Simulation summary

PBEsol gives RhNiCuZn (F-43m) (remark: without LO-TO splitting) a top optical phonon of 249 cm⁻¹.

PET-OMat-S (machine-learned potential) gives LaIr<sub>2</sub>GeP (P4/nmm) (remark: without LO-TO splitting) a top optical phonon of 405 cm⁻¹.

PBEsol gives SrLa<sub>2</sub>SnO<sub>6</sub> (P2<sub>1</sub>/c) (remark: without LO-TO splitting) a top optical phonon of 583 cm⁻¹.

PBEsol predicts that La2Pd2Sn (P4/mbm) (remark: without LO-TO splitting) has a top optical phonon of 153 cm⁻¹.